First-principles data

Q: What does r2SCAN+rVV10 give for an O atom (bonded to 2 Si of the surface) of reacted O2 (split into O (on Si) and O (on Ge and Si)) on Si0.5Ge0.5(100)-p(2×2) (clean, asymmetric-dimer model) (coverage 0.82 per nm²) (remark: one random arrangement of the alloy; other products may be lower)?
A: The bond length O-Si (to the surface) is 1.68 Å and the height above the adsorbate-free surface's top heavy atom is -0.1 Å.